DFT (r2SCAN) gives Zr4Hg4C3 (P-3m1) an energy relative to competing phases of 13 meV/atom and a DOS(EF) of 0.33 per eV per atom.
DFT (r2SCAN) gives FePd3Cd (Cmmm) a formation energy of -0.27 eV atom⁻¹.
r2SCAN+rVV10 gives Li2CaO2 (P63/mmc) a computed E_gap of 3.91 eV.
r2SCAN+rVV10 predicts that K2Ag3Cd (P63/mmc) has a formation energy of 0.03 eV atom⁻¹.
r2SCAN+U gives BaNi3O7 (R-3) a formation energy of -1.20 eV atom⁻¹.
DFT (r2SCAN) gives Ta5Zn (110) (P4/mmm) a specific surface energy of 2.58 J/m^2.
DFT (r2SCAN) gives NaAu2 (331) (Fd-3m) a specific surface energy of 0.79 J/m^2.
DFT (r2SCAN) gives AgPH2S (P21/c) a bulk elastic modulus of 23 GPa.